At the HSE06 ΔSCF on r²SCAN+rVV10 geometries level, an O atom (bonded to C; one of 3 alike) of intact adsorbed dicobalt hexacarbonyl tert-butylacetylene on (-111)-oriented monoclinic HfO2 after surface hydroxylation (2.3 × 10¹⁴ terminal and 2.3 × 10¹⁴ bridging OH groups/cm²) (θ = 0.76 nm⁻²) (remark: its lab check passed, but had no case like this; less sure, as electrons probably drifted into a level that the hole pulls down) shows a core-level O 1s binding energy (from the vacuum level of the adsorbate-free surface, calibrated to one measured line) of 539.31 eV and a core-level O 1s binding-energy shift (relative to the substrate's own line) of 4.12 eV. According to r²SCAN ΔSCF on r²SCAN+rVV10 geometries, an O atom (in HOZn; bonded to H and Zn, and to Ga of the surface; accepting an H bond from O) of the adsorbed product of the step O-ZnEt* + H2O → O-Zn(OH)* + C2H6 (earlier: ZnEt2 binds at O-H and loses Et as C2H6) on hydroxyl-terminated beta-Ga2O3 (010) surface carrying 5.8 OH/nm² at terminal sites and 5.8 OH/nm² at bridging sites (θ = 0.73 nm⁻²) (remark: its lab check passed, but had no case like this; the product may have lower forms) has a core-level O 1s binding energy (from the vacuum level of the adsorbate-free surface, calibrated to one measured line) of 537.35 eV, a core-level O 1s binding-energy shift (relative to the substrate's own line) of 1.61 eV, an initial-state part of the O 1s shift (relative to the substrate's own line) of 0.67 eV and a final-state (screening) part of the O 1s shift (relative to the substrate's own line) of 0.94 eV.